DFT results

At the GFN1-xTB (tight binding) level, silicon-II shows a density of states within about 0.2 eV of the Fermi level of 0.524 states/eV per atom and a mean Fermi velocity of 8.160 10⁵ m/s.

According to PBEsol, orthorhombic HfTaNb2C4 (space group #65) (under 3 GPa pressure) has a density of states within about 0.2 eV of the Fermi level of 0.328 states/eV per atom.

At the r²SCAN level, trigonal ScBP2 (space group #164) (ε_[0001] = -0.75%, uniaxial) shows a density of states within about 0.2 eV of the Fermi level of 0.426 states/eV per atom.

At the LDA level, rhombohedral CoNiSi4 (space group #166) (+1% (0001) biaxial strain) shows a density of states within about 0.2 eV of the Fermi level of 0.187 states/eV per atom, an energy relative to the unstrained cell of 3.018 meV/atom and a mean in-plane stress, positive in tension of 3.742 GPa.

According to PBE, tetragonal Co2FeZn (space group #123) has a density of states within about 0.2 eV of the Fermi level of 0.770 states/eV per atom, a mean Fermi velocity of 2.586 10⁵ m/s, a spin polarisation near the Fermi level of -44.68 % and a largest spin moment on one atom of 2.689 μB.

According to PBEsol, monoclinic Ag2In2Sn (space group #8) has a density of states within about 0.2 eV of the Fermi level of 0.365 states/eV per atom.

At the r²SCAN level, tetragonal MnPtPd2Ni4 (space group #99) shows a density of states within about 0.2 eV of the Fermi level of 0.958 states/eV per atom, a spin polarisation near the Fermi level of -66.25 % and a largest spin moment on one atom of 3.798 μB.

According to vdW-DF-C09, S (space group Pm-3m) (+1.5% uniaxial strain along [111]) has a density of states within about 0.2 eV of the Fermi level of 0.463 states/eV per atom and a mean Fermi velocity of 14.82 10⁵ m/s.

According to r²SCAN+rVV10, nickeline (nickel arsenide) has a density of states within about 0.2 eV of the Fermi level of 0.475 states/eV per atom and a mean Fermi velocity of 6.575 10⁵ m/s.

At the PBE+D2 level, Heusler Co2MnSi (space group Fm-3m) (remark: doubtful) shows a density of states within about 0.2 eV of the Fermi level of 0.286 states/eV per atom and a spin polarisation near the Fermi level of 99.51 %.

According to PBE, trigonal Ge2V2Te5 (space group #164) has a density of states within about 0.2 eV of the Fermi level of 0.826 states/eV per atom, a spin polarisation near the Fermi level of 94.54 % and a largest spin moment on one atom of 2.100 μB.

According to MS2, rhombohedral Ag4AsH (space group #166) has a density of states within about 0.2 eV of the Fermi level of 0.330 states/eV per atom.

At the PBE level, orthorhombic ZrTiV2Si4 (space group #25) shows a density of states within about 0.2 eV of the Fermi level of 0.594 states/eV per atom.

According to PBEsol, Hf4CdAlC2 (space group P-6m2) has a density of states within about 0.2 eV of the Fermi level of 0.459 states/eV per atom.

At the r²SCAN level, orthorhombic PbNi2O3 (space group #65) (under 2 GPa pressure) shows a density of states within about 0.2 eV of the Fermi level of 0.391 states/eV per atom, a spin polarisation near the Fermi level of -33.93 % and a largest spin moment on one atom of 0.574 μB.

At the PBE level, Ti3Al5 (space group Pmmm) shows a density of states within about 0.2 eV of the Fermi level of 0.597 states/eV per atom.

At the LDA level, orthorhombic GaAlNP (space group #25) (+0.5% (010) biaxial strain) (remark: doubtful) shows a density of states within about 0.2 eV of the Fermi level of 0.038 states/eV per atom.

At the PBEsol level, monoclinic Pt3NiGe2Si2 (space group #6) (-4.5% (001) biaxial strain) shows a density of states within about 0.2 eV of the Fermi level of 0.333 states/eV per atom, an energy relative to the unstrained cell of 55.20 meV/atom and a mean in-plane stress, positive in tension of -12.92 GPa.

At the vdW-DF-cx level, Ag3CuCo2Sn2 (space group P-4m2) shows a density of states within about 0.2 eV of the Fermi level of 0.699 states/eV per atom, a spin polarisation near the Fermi level of -32.15 % and a largest spin moment on one atom of 0.962 μB.

According to vdW-DF-cx, D023 HfAl3 (space group I4/mmm) (+1.5% biaxial strain in the (100) plane) has a density of states within about 0.2 eV of the Fermi level of 0.282 states/eV per atom.

According to BLYP, Mo2RuCoSi2 (space group Pmmm) (+1.2% biaxial strain in the (001) plane) has a density of states within about 0.2 eV of the Fermi level of 0.683 states/eV per atom.

At the PBEsol level, orthorhombic Sr2Zr2Se3Te3 (space group #38) shows a density of states within about 0.2 eV of the Fermi level of 0.194 states/eV per atom.

At the PBE level, tetragonal LaMnAu2 (space group #123) shows a density of states within about 0.2 eV of the Fermi level of 0.648 states/eV per atom, a mean Fermi velocity of 4.425 10⁵ m/s, a spin polarisation near the Fermi level of -22.24 % and a largest spin moment on one atom of 3.950 μB.

At the r²SCAN level, Mg6AlSn (space group P-6m2) (+2.25% biaxial strain in the (11-20) plane) shows a density of states within about 0.2 eV of the Fermi level of 0.344 states/eV per atom, an energy relative to the unstrained cell of 5.735 meV/atom and a mean in-plane stress, positive in tension of 1.819 GPa.

According to LDA, tetragonal TeSe3 (space group #123) (ε_[001] = +0.8%, uniaxial) has a density of states within about 0.2 eV of the Fermi level of 0.494 states/eV per atom, a mean Fermi velocity of 12.65 10⁵ m/s and a uniaxial stress, positive in tension of 0.894 GPa.

According to PBEsol, Pd2AuAg (space group Pmm2) has a density of states within about 0.2 eV of the Fermi level of 0.546 states/eV per atom and a mean Fermi velocity of 5.186 10⁵ m/s.

According to PBE+U, tetragonal La2TiBiO6 (space group #123) (remark: doubtful) has a density of states within about 0.2 eV of the Fermi level of 0.475 states/eV per atom.

According to WC, hexagonal TaN (tantalum nitride) (space group #186) has a density of states within about 0.2 eV of the Fermi level of 0.214 states/eV per atom.

At the PBE level, CuIn2GeO6 (space group P-6m2) (at 16 GPa) shows a density of states within about 0.2 eV of the Fermi level of 0.112 states/eV per atom, a spin polarisation near the Fermi level of 21.73 % and a largest spin moment on one atom of 0.613 μB.

At the vdW-DF-cx level, tetragonal CsLiCu2Cl6 (space group #119) (under 1.5 GPa pressure) (remark: doubtful) shows a density of states within about 0.2 eV of the Fermi level of 0.308 states/eV per atom.

According to LDA, cubic NiGe (nickel germanide) (space group #216) has a density of states within about 0.2 eV of the Fermi level of 0.494 states/eV per atom, a mean Fermi velocity of 8.259 10⁵ m/s and an energy relative to the Pnma structure of 689.9 meV/atom.

At the PBEsol level, Mn3GaN (space group Pm-3m) shows a density of states within about 0.2 eV of the Fermi level of 0.672 states/eV per atom, a spin polarisation near the Fermi level of -28.46 % and a largest spin moment on one atom of 0.993 μB. In the lab, it shows an ordered moment of 2.34 μB (cubic, for Mn, 4.2 K).